According to PBEsol, Mn diffusion along the Cu(111)/N-terminated WC-type TaN(0001) coincidence interface (near-coincidence 4:3 cell, rotated through 30°, TaN layer under -0.6% and -0.6% in-plane strain) (remark: the same calculation in r2SCAN missed its lab check; an idealized interface) has an Ea along [-101], with any defect formation energy included of 1.41 eV, an Ea along [1-21], with any defect formation energy included of 1.41 eV, an activation energy difference relative to bulk diffusion, along the easiest direction of -0.62 eV and a segregation-corrected activation energy difference, Qgb + E_seg − Q_bulk (easiest direction) of -1.63 eV.